wurtzite-type AlN with zinc substituted on 16.7% and silicon on 16.7% of the cation sites ((0001) film at 0% biaxial strain, one quasi-random Al32Zn8Si8N48 cell) was studied in r²SCAN+rVV10, where its effective coordination number of N equals 3.7 and its average bond length of N equals 1.867 Å.
AFE Pbca Hf0.5Zr0.5O2 containing substitutional N (3.12% of anion sites) and compensating O vacancies (1.56% of O sites) (stress-free, one quasi-random Hf16Zr16O61N2 cell) was studied in r²SCAN+rVV10, where its effective coordination number of N equals 3.8 and its average bond length of N equals 2.123 Å.
Within r²SCAN+rVV10, wurtzite-type GaN with zinc substituted on 16.7% and tantalum on 8.33% of the cation sites (stress-free, one quasi-random Ga36Zn8Ta4N48 cell) is found to have an effective coordination number of N of 3.9 and an average bond length of N of 1.958 Å.
Ga0.75Sc0.25N (wurtzite), Gd content 2.08% of cation sites (stress-free, one quasi-random Ga35Sc12GdN48 cell) was studied in r²SCAN+rVV10, where its effective coordination number of N equals 3.9 and its average bond length of N equals 1.983 Å.
a zb-Al0.75Sc0.25N supercell with Mg substituted at 18.8% of the cation positions and 6.25% of the N positions emptied to compensate (stress-free, one quasi-random Al27Sc12Mg9N45 cell) was studied in r²SCAN+rVV10, where its effective coordination number of N equals 3.7 and its average bond length of N equals 1.947 Å.
Within r²SCAN+rVV10, wurtzite-type GaN with magnesium substituted on 33.3% and tantalum on 16.7% of the cation sites (stress-free, one quasi-random Ga24Mg16Ta8N48 cell) is found to have an effective coordination number of N of 3.8 and an average bond length of N of 1.982 Å.
Within r²SCAN+rVV10, wurtzite-type AlN with calcium substituted on 8.33% and titanium on 8.33% of the cation sites ((0001) film at +1% biaxial strain, one quasi-random Al40Ca4Ti4N48 cell) is found to have an effective coordination number of N of 3.7 and an average bond length of N of 1.913 Å.
Within r²SCAN+rVV10, Ca,O-codoped wurtzite Al0.75Sc0.25N with 2.08% of the cation sites occupied by Ca and 2.08% of the anion sites by O (stress-free, one quasi-random Al35Sc12CaN47O cell) is found to have an effective coordination number of N of 3.8, an average bond length of N of 1.932 Å, an effective coordination number of O of 3.2 and an average bond length of O of 1.962 Å.
zb-AlN:B,Lu with B on 8.33% and Lu on 8.33% of cation sites (stress-free, one quasi-random Al40B4Lu4N48 cell) was studied in r²SCAN+rVV10, where its effective coordination number of N equals 3.7 and its average bond length of N equals 1.865 Å.
Within r²SCAN+rVV10, wurtzite GaN with Mg on 16.7% of the cation sites and Hf on 16.7% of the cation sites (stress-free, one quasi-random Ga32Mg8Hf8N48 cell) is found to have an effective coordination number of N of 3.9 and an average bond length of N of 1.985 Å.
wurtzite GaN with Mg on 8.33% of the cation sites and Ge on 8.33% of the cation sites (stress-free, one quasi-random Ga40Mg4Ge4N48 cell) was studied in r²SCAN+rVV10, where its effective coordination number of N equals 3.9 and its average bond length of N equals 1.943 Å.
wurtzite AlN with Zn on 8.33% of the cation sites and Zr on 8.33% of the cation sites ((0001) film at +2% biaxial strain, one quasi-random Al40Zn4Zr4N48 cell) was studied in r²SCAN+rVV10, where its effective coordination number of N equals 3.9 and its average bond length of N equals 1.931 Å.
Within r²SCAN+rVV10, cubic rocksalt (B1) AlN with zinc and hafnium substituting 12.5% and 12.5% of the cations, respectively (stress-free, one quasi-random Al36Zn6Hf6N48 cell) is found to have an effective coordination number of N of 5.8 and an average bond length of N of 2.067 Å.
Al0.67Sc0.33N (wurtzite), Y content 8.33% of cation sites (stress-free, one quasi-random Al28Sc16Y4N48 cell) was studied in r²SCAN+rVV10, where its effective coordination number of N equals 3.7 and its average bond length of N equals 1.970 Å.
wurtzite GaN with Li on 12.5% of the cation sites and P on 12.5% of the cation sites (stress-free, one quasi-random Ga36Li6P6N48 cell) was studied in r²SCAN+rVV10, where its effective coordination number of N equals 3.4 and its average bond length of N equals 1.868 Å.
Al0.75Sc0.25N (wurtzite), B content 4.17% of cation sites (stress-free, one quasi-random Al34Sc12B2N48 cell) was studied in r²SCAN+rVV10, where its effective coordination number of N equals 3.7 and its average bond length of N equals 1.907 Å.
Within r²SCAN+rVV10, layered h-Al0.75Sc0.25N (constrained flat) doped with 4.17 cat.% Zn and with O on 4.17% of the anion sites (stress-free, one quasi-random Al34Sc12Zn2N46O2 cell) is found to have an effective coordination number of N of 4.5, an average bond length of N of 1.995 Å, an effective coordination number of O of 4.0 and an average bond length of O of 2.027 Å.
wurtzite-type AlN with beryllium substituted on 4.17% and zirconium on 4.17% of the cation sites (stress-free, one quasi-random Al44Be2Zr2N48 cell) was studied in r²SCAN+rVV10, where its effective coordination number of N equals 4.0 and its average bond length of N equals 1.893 Å.
Within r²SCAN+rVV10, wurtzite-type AlN with magnesium substituted on 8.33% and titanium on 8.33% of the cation sites ((0001) film at 0% biaxial strain, one quasi-random Al40Mg4Ti4N48 cell) is found to have an effective coordination number of N of 3.9 and an average bond length of N of 1.902 Å.
Within r²SCAN+rVV10, zinc blende Al0.75Sc0.25N with In on 4.17% of the cation sites (stress-free, one quasi-random Al34Sc12In2N48 cell) is found to have an effective coordination number of N of 3.8 and an average bond length of N of 1.941 Å.
Within r²SCAN+rVV10, Al0.75Sc0.25N (wurtzite), Ga content 8.33% of cation sites ((0001) film at -2% biaxial strain, one quasi-random Al32Sc12Ga4N48 cell) is found to have an effective coordination number of N of 3.8 and an average bond length of N of 1.918 Å.
zb-GaN:Zn,Zr with Zn on 12.5% and Zr on 12.5% of cation sites (stress-free, one quasi-random Ga36Zn6Zr6N48 cell) was studied in r²SCAN+rVV10, where its effective coordination number of N equals 3.9 and its average bond length of N equals 1.972 Å.
Within r²SCAN+rVV10, planar-constrained hexagonal h-GaN with 12.5% of the cations replaced by Ca and 12.5% by Ti (stress-free, one quasi-random Ga36Ca6Ti6N48 cell) is found to have an effective coordination number of N of 3.7 and an average bond length of N of 1.990 Å.
cubic rocksalt (B1) AlN with zinc and titanium substituting 8.33% and 8.33% of the cations, respectively (stress-free, one quasi-random Al40Zn4Ti4N48 cell) was studied in r²SCAN+rVV10, where its effective coordination number of N equals 5.9 and its average bond length of N equals 2.036 Å.
Within r²SCAN+rVV10, wurtzite Al0.67Sc0.33N with Y on 16.7% of the cation sites ((0001) film at -3% biaxial strain, one quasi-random Al24Sc16Y8N48 cell) is found to have an effective coordination number of N of 3.6 and an average bond length of N of 1.973 Å.
wurtzite-type AlN with calcium substituted on 8.33% and silicon on 8.33% of the cation sites ((0001) film at -1% biaxial strain, one quasi-random Al40Ca4Si4N48 cell) was studied in r²SCAN+rVV10, where its effective coordination number of N equals 3.7 and its average bond length of N equals 1.875 Å.